Simulation summary

## C12H12Cl2CoN2 (P-1, no. 2)
r2SCAN+rVV10 results
nearest-neighbour H–C distance: 1.08 angstrom
nearest-neighbour N–C distance: 1.34 angstrom
smallest carbon–carbon separation d_min: 1.38 angstrom
nearest-neighbour N–Co distance: 1.99 angstrom
nearest-neighbour Co–Cl distance: 2.22 angstrom

## Hf3Ti3CoTe2 (P-62m, no. 189)
r²SCAN results
5d-projected local density of states at the Fermi level per eV per hafnium atom: 0.59
3d-projected local density of states at the Fermi level per eV per titanium atom: 0.86
3d-projected local density of states at the Fermi level per eV per cobalt atom: 0.55
5s-projected local density of states at the Fermi level per eV per tellurium atom: 0.009
5p-projected local density of states at the Fermi level per eV per tellurium atom: 0.030

## Ba2Au2AsP (P-6m2, no. 187)
r2SCAN+rVV10 results
V/N: 26.2 Å³ per atom

## MnPtI6 (P-31m, no. 162)
HSE06 results
highest Mn on-site moment magnitude within atom-centered spheres: 4.58 μB

## RbBiHgF6 (P312, no. 149)
r²SCAN results
electron effective mass: 8.00 m_0

## La2Te2S (Ibam, no. 72)
r2SCAN+rVV10 results
energy above hull (E_hull): 70 meV per atom
crystal binding energy relative to isolated atoms: 5.35 eV atom⁻¹
ρ: 5.64 g/cm³
formation energy with SOC: -2.040 eV atom⁻¹

## CsRbAgSb (Ama2, no. 40), 121Sb Mössbauer spectrum
r2SCAN+rVV10 results
Sb Mössbauer shift δ (w.r.t. InSb): 1.00 mm/s
Sb quadrupole interaction eQV_zz: 4.12 mm/s
EFG V_zz (Sb): -9.40 ×10²¹ V/m²
η of the EFG at Sb: 0.68

## CaSnN2 (Pna21, no. 33)
r2SCAN shifted to the HSE06 gap results
theoretical onset energy in excess of the band gap E_g: 0.05 eV
lowest photon energy with direct absorption coefficient α_dir ≥ 10 μm⁻¹: 3.33 eV
optical absorption coefficient for vertical transitions at a wavelength of 589 nm: 0.00 per μm
ideal PCE at 0.5 μm absorber thickness (direct transitions only): 11.4 %

## barium tartrate (P21/c, no. 14)
r2SCAN+rVV10 results
n(O 2p) per atom summed over filled states: 4.8
DOS-weighted average of E − E_VBM over occupied O 2p states: -3.05 eV

## iron tungstate (Cmmm, no. 65)
r2SCAN+U shifted to the HSE06 gap results
long-wavelength refractive index: 2.58
ε_inf: 6.68
RI at 589 nm: 2.82
Δn(λ → ∞): 0.068
optical anisotropy Δn (589 nm): 0.192
lowest photon energy with direct absorption coefficient α_dir ≥ 1 μm⁻¹: 1.34 eV
experimental value: FeWO4 (ferberite): refractive index = 2.4 (at 671 nm, Li line)

## Sr2BiFeO6 (I4/m)
r2SCAN+U results
energy above hull (E_hull): 6 meV per atom
ρ: 6.73 g/cm³
formation energy with SOC: -2.133 eV atom⁻¹

## CuGaI2Br2 (C2)
r2SCAN+rVV10 results
electron effective mass: 0.76 m_0